DFT results

With DFT-r2SCAN, we obtain for La$_3$Ir$_2$Si$_2$ (Cmcm, no. 63) an elastic stiffness C44 of 39.5 GPa, an elastic stiffness C55 of 48.1 GPa and an elastic stiffness C66 of 31.7 GPa.
Calculations on Sn$_6$Se$_5$S (C2/m, no. 12) with r2SCAN+rVV10 yield an elastic stiffness C11 of 97.7 GPa, an elastic stiffness C12 of 27.6 GPa, an elastic stiffness C13 of 42.9 GPa, an elastic stiffness C22 of 96.8 GPa, an elastic stiffness C23 of 42.9 GPa and an elastic stiffness C33 of 82.0 GPa.
With DFT-r2SCAN, we obtain for Ca$_2$ZnSi$_2$ (C2/m, no. 12) an elastic stiffness C11 of 100 GPa, an elastic stiffness C12 of 25.2 GPa, an elastic stiffness C13 of 32.7 GPa, an elastic stiffness C22 of 129 GPa, an elastic stiffness C23 of 32.0 GPa and an elastic stiffness C33 of 114 GPa.
Calculations on BaSrGeO4 (P21/m) with DFT-r2SCAN yield an elastic stiffness C44 of 19.8 GPa, an elastic stiffness C55 of 37.4 GPa, an elastic stiffness C66 of 8.5 GPa, an elastic stiffness C15 of -27.5 GPa, an elastic stiffness C25 of -1.9 GPa and an elastic stiffness C35 of -5.1 GPa.